Simulation summary

Calculations on Re substituting for Cu (site 1 of 2) in kesterite Cu2ZnSnSe4 in I-4 (1 in 10) with PBEsol (remark: doubtful) yield a substitution energy of 3.1 eV.
With r²SCAN+rVV10, we obtain for the Cl_Te defect (next to 6 Sb) in GeSb₂Te₄ in R3m (1 in 28) a substitution energy of -0.5 eV.
With r²SCAN+rVV10, we obtain for the Cd_Mg defect in spinel Mg₂SiO₄ (1 in 16) a substitution energy of 4.4 eV.
Calculations on Pb substituting for Mg (5-fold site) in Mg5Si3 in I4/mcm (1 in 40) with LDA (remark: doubtful: it includes the strain energy of another functional's geometry) yield a substitution energy of 0.3 eV.
With r²SCAN+SOC, we obtain for the Zn_In defect in La₆In₂NO in Fm3̄m (1 in 8) (remark: doubtful: it includes the strain energy of another functional's geometry) a substitution energy of 1.4 eV.
Calculations on the Sb_Te defect in MgTe₂ in Pnnm (1 in 32) with HSE06 (remark: doubtful: it includes the strain energy of another functional's geometry) yield a substitution energy of 1.5 eV.
Calculations on Fe substituting for Co (site 1 of 4) in Co4Si5 in P21/m (1 in 16) with PET-OMat-S (machine-learned potential) (remark: doubtful: it relaxed to a cell whose proportions differ from the given one's by over 8%) yield a substitution energy of 0.4 eV.
With PBEsol, we obtain for the Ge_Ga defect in GaAl₂BAs₄ in Pmm2 (1 in 4) a substitution energy of 1.2 eV.
Calculations on the Mg_In defect in HfPd₂In in P4/mmm (under +1.6% of biaxial strain in the (001) plane (on the ordered crystal's own axes), 1 in 8) with r2SCAN (remark: doubtful: it includes the strain energy of another functional's geometry) yield a substitution energy of -0.2 eV.
Calculations on the Mo_Fe defect in L12 FePd₃ (1 in 8) with PET-OMat-S (machine-learned potential) yield a substitution energy of 0.3 eV.
With r²SCAN+D3(BJ), we obtain for the In_Al defect (7-fold site) in Mg₂La₃Al₇ in R3̄m (1 in 28) a substitution energy of -0.1 eV.
Calculations on Pd substituting for Ag in Y4AgIn in P4/mmm (1 in 4) with PET-OMat-S (machine-learned potential) yield a substitution energy of -0.9 eV.
With vdW-DF3-opt1, we obtain for the P_As defect in Ca₂AlGeAs in P1̄ (1 in 6) (remark: doubtful: it includes the strain energy of another functional's geometry) a substitution energy of 0.0 eV.
Calculations on the Br_S defect in Pt₂SSeTe₂ in P3̄m1 (1 in 6) with r²SCAN+D3(BJ) yield a substitution energy of 0.4 eV.
With PET-OMat-S (machine-learned potential), we obtain for the Zr_Sc defect in ScCuGa₂ in P4/mmm (1 in 8) a substitution energy of -0.1 eV.
Calculations on the Se_O defect in α-PbO2-type GeO₂ (1 in 16) with optPBE-vdW yield a substitution energy of 6.4 eV.
With PBEsol, we obtain for the Pd_Co defect in ZrCo₂BSi in I4mm (1 in 10) a substitution energy of 0.6 eV.
Calculations on the Sn_Mg defect (site 2 of 3) in Mg₅Sb in Cmmm (1 in 30) with AM05 (remark: doubtful: it includes the strain energy of another functional's geometry) yield a substitution energy of -0.2 eV.
With optB88-vdW, we obtain for the Te_Se defect (site 6 of 6) in TiMo₂Se₆ in P3m1 (1 in 24) (remark: doubtful: it includes the strain energy of another functional's geometry) a substitution energy of 0.8 eV.
Calculations on the F_O defect (site 3 of 7) in GeSi₄O₁₀ in Cm (1 in 20) with r2SCAN yield a substitution energy of 3.2 eV.
Calculations on the Al_Ga defect (8-fold site) in Y₂Pt₄NiGa₃ in C222 (1 in 9) with PET-MAD-S 1.6 (machine-learned potential) yield a substitution energy of -0.4 eV.
With optB86b-vdW, we obtain for Re substituting for Ta (site 2 of 2) in Ta3N5 in Cmcm (1 in 18) (remark: doubtful: it includes the strain energy of another functional's geometry) a substitution energy of 4.6 eV.
Calculations on the W_Nb defect in Ta₅NbRh₂ in P4̄m2 (1 in 4) with PBEsol yield a substitution energy of 0.4 eV.
With MS0, we obtain for the Cs_Ra defect in RaAs₃ in C2/m (1 in 8) (remark: doubtful: it includes the strain energy of another functional's geometry) a substitution energy of 1.5 eV.